First-principles data

gas-phase reaction InMe2(OSiH3) → InMe(OSiH3) + Me; PBE0-D3(BJ) (remark: not checked against measurements); bond dissociation enthalpy at 298 K 252.2 kJ mol⁻¹; reaction entropy ΔSr (298 K, 1 bar) 151 J/(mol K)